We ran PBEsol+D3(BJ) on Ga2AlB3N2Sb4 [#8] and found that its D(E) averaged from about 0.4 eV below to about 0.4 eV above EF is 0.196 states/eV per atom.
When Co2Ni3Ag [#123] is calculated with PBEsol, the D(E) averaged from about 0.4 eV below to about 0.4 eV above EF is 1.065 states/eV per atom, the spin polarization P close to the Fermi level is -66.61 %, the frequency of the highest optical mode at Γ in the computed cell is 282.7 cm^-1 and the largest local spin magnetic moment μ_spin is 1.742 μB.
We ran rVV10 on Zr4Ta4Ag3Au [#107] and found that its D(E) averaged from about 0.4 eV below to about 0.4 eV above EF is 0.854 states/eV per atom.
We ran BEEF-vdW on ScGa3Se4Te2 [C2] and found that its D(E) averaged from about 0.4 eV below to about 0.4 eV above EF is 0.404 states/eV per atom.
We ran vdW-DF3-opt2 on Ga2InNSb2 [#8] and found that its D(E) averaged from about 0.4 eV below to about 0.4 eV above EF is 0.100 states/eV per atom.
When Ta3NbCr8 [#115] is calculated with r2SCAN, the D(E) averaged from about 0.4 eV below to about 0.4 eV above EF is 0.969 states/eV per atom, the frequency of the highest optical mode at Γ in the computed cell is 415.0 cm^-1 and the energy of mixing ΔE_mix (reference states: TaCr2 and NbCr2, both in space group Fd-3m) is -0.057 meV atom⁻¹.
We ran r2SCAN on NbS2 [R-3m] and found that its D(E) averaged from about 0.4 eV below to about 0.4 eV above EF is 0.512 states/eV per atom.
We ran PBEsol on Au5Sn [#12] and found that its D(E) averaged from about 0.4 eV below to about 0.4 eV above EF is 0.328 states/eV per atom and its frequency of the highest optical mode at Γ in the computed cell is 135.0 cm^-1.
When VTiTaC3 [#5] is calculated with PBEsol (remark: doubtful: it relaxed to a cell whose proportions differ from the given one's by over 8%), the D(E) averaged from about 0.4 eV below to about 0.4 eV above EF is 0.392 states/eV per atom.
When VMoSi3Ge [#8] is calculated with HSE12, the D(E) averaged from about 0.4 eV below to about 0.4 eV above EF is 0.256 states/eV per atom and the energy of mixing ΔE_mix (reference states: VMoSi4 and VMoGe4, both in space group C2/m) is 18.03 meV atom⁻¹.
When Ta2Mn2Ir3Rh [#69] is calculated with r2SCAN (remark: doubtful: it relaxed to a cell whose proportions differ from the given one's by over 8%), the D(E) averaged from about 0.4 eV below to about 0.4 eV above EF is 0.538 states/eV per atom, the spin polarization P close to the Fermi level is -30.42 %, the polycrystalline shear modulus in the Voigt-Reuss-Hill approximation is 103.7 GPa, the modulus of elasticity (Hill average) is 271.8 GPa, the frequency of the highest optical mode at Γ in the computed cell is 245.5 cm^-1 and the largest local spin magnetic moment μ_spin is 3.745 μB.
When Fe5Co [#189] is calculated with PBEsol+SOC, the D(E) averaged from about 0.4 eV below to about 0.4 eV above EF is 1.399 states/eV per atom and the ΔE_mix vs. P63/mmc Co and P63/mmc Fe is 20.87 meV atom⁻¹.